[r2SCAN+rVV10] V2SnO6 (space group P-31m), neutral Sn interstitial, 27-atom cell, from the pure elements (remark: doubtful: it includes the strain energy of another functional's geometry): ΔE_f = 4.62 eV
[DFT-PBEsol] Ti3Mo4RuN8 (space group Cm), neutral N vacancy (site 3 of 8), 32-atom cell, from the pure elements: ΔE_f = 2.47 eV
[hybrid DFT (HSE06)] Rh2InP (space group Pmmn, No. 59), neutral point defect Rh_In, 32-atom supercell, referenced to the pure elements (remark: doubtful: it includes the strain energy of another functional's geometry): ΔE_f = 2.42 eV
[r2SCAN+D3(BJ)] LiOH (space group P4/nmm, No. 129), neutral point defect V_O, 24-atom supercell, referenced to the pure elements: ΔE_f = 4.40 eV
[DFT (r2SCAN)] CsAuCdSe2 (space group C2/m, No. 12), neutral point defect V_Cd, 30-atom supercell, referenced to the pure elements: ΔE_f = 3.17 eV
[DFT-PBEsol] Y3Si4 (space group Cmcm), neutral Ne interstitial, 28-atom cell, Si-rich: ΔE_f = 3.56 eV
[r2SCAN+rVV10] TlCuSe (space group P4/nmm, No. 129), neutral point defect V_Tl, 24-atom supercell, referenced to the pure elements: ΔE_f = 0.55 eV
[DFT (r2SCAN)] Ir3Rh (space group C2/m, No. 12), neutral point defect V_Ir (site 3 of 3), 32-atom supercell, Ir-rich conditions: ΔE_f = 1.89 eV
[PET-OMat-S (machine-learned potential)] Ca2AgO6I (space group R3), neutral Li interstitial, 30-atom cell, from the pure elements: ΔE_f = -1.74 eV
[r2SCAN+D3(BJ)] VPd3Au12 (space group P4/mmm, No. 123), neutral vanadium interstitial, 32-atom supercell, referenced to the pure elements (remark: doubtful: it includes the strain energy of another functional's geometry): ΔE_f = 2.46 eV
[SevenNet-0 (machine-learned potential)] ScBi3O6 (space group P21/c), neutral Sc vacancy, 40-atom cell, from the pure elements: ΔE_f = 9.58 eV
[PET-MAD-S 1.6 (machine-learned potential)] Sr2Zn3Al4Si (space group P-4m2, No. 115), neutral point defect Al_i, 30-atom supercell, referenced to the pure elements: ΔE_f = 3.25 eV
[DFT (LDA)] Sc3ZrSn2N2 (space group P3m1, No. 156), neutral point defect V_N (next to 3 Sc and 3 Zr), 32-atom supercell, referenced to the pure elements (remark: doubtful: it includes the strain energy of another functional's geometry): ΔE_f = 5.29 eV
[DFT (r2SCAN)] La2HfO5 (space group C2/c, No. 15), neutral point defect Hf_i, 48-atom supercell, referenced to the pure elements: ΔE_f = 4.21 eV
[DFT-PBEsol] Mn2O3 (space group Ia-3), neutral H interstitial, 40-atom cell, O-rich: ΔE_f = 1.44 eV
[optB88-vdW] ZrHgS2 (space group R-3m, No. 166), neutral point defect V_Hg, 28-atom supercell, referenced to the pure elements (remark: doubtful: it includes the strain energy of another functional's geometry): ΔE_f = 0.40 eV
[DFT (r2SCAN)] La2ScPdO6 (space group C2/m, No. 12), neutral point defect V_O (3-fold site), 30-atom supercell, referenced to the pure elements: ΔE_f = 2.44 eV
[N12] CeCo3B2 (space group P6/mmm, No. 191), neutral point defect V_Co, 36-atom supercell, referenced to the pure elements (remark: doubtful: it includes the strain energy of another functional's geometry): ΔE_f = 3.03 eV
[DFT (r2SCAN)] CaYAgCu (space group F-43m, No. 216), neutral point defect Ag_Ca, 32-atom supercell, referenced to the pure elements: ΔE_f = 0.69 eV
[AM05] Pt7Ag5 (space group C2/m, No. 12), neutral point defect V_Pt (next to 6 Ag and 6 Pt), 36-atom supercell, Ag-rich conditions (remark: doubtful: it includes the strain energy of another functional's geometry): ΔE_f = 2.18 eV
[PET-OMat-S (machine-learned potential)] Ti3WMo2B4 (space group Amm2, No. 38), neutral point defect Mo_Ti (12-fold site), 30-atom supercell, referenced to the pure elements: ΔE_f = 0.70 eV
[PBEsol+D3(BJ)] C6NH6Br3 (space group P21/m), neutral C vacancy (site 6 of 6), 32-atom cell, from the pure elements (remark: doubtful: it includes the strain energy of another functional's geometry): ΔE_f = 3.68 eV
[DFT-PBEsol] Sr2Cu6As5 (space group I4/mmm), neutral Sr interstitial, 26-atom cell, from the pure elements: ΔE_f = 1.77 eV
[r2SCAN+SOC] ScHf5Si4 (space group P4/m, No. 83), neutral point defect V_Hf (6-fold site), 40-atom supercell, referenced to the pure elements (remark: doubtful: it includes the strain energy of another functional's geometry): ΔE_f = 3.78 eV